Simulation summary

crystal & space group & system & method & alloy mixing energy E_mix [meV atom⁻¹] & enthalpic interaction parameter [eV per shared site] & calculated density [g/cm^3] & relative volume of mixing ΔV_mix/V_Vegard [%] \\
\hline
NiGe₀.₇₅Si₀.₂₅ & #62 & random-alloy phase & r2SCAN meta-GGA & 7.2 & 0.076 & 7.71 & 0.1 \\